Calculated properties

| crystal | system | method | remark | core-level Ge 2p binding-energy shift (relative to the perfect crystal) [eV] |
|---|---|---|---|---|
| alpha-germanium | Al–P complex (Al_Ge–P_Ge), at the measured lattice, charge 0, atom: Ge with 3 Ge at 2.44 to 2.45 Å and 1 Al at 2.45 Å, 2.5 Å from the defect | PBEsol ΔSCF on r2SCAN geometries | such values missed their lab check; one k-point can split like atoms by about 0.3 eV | -0.34 |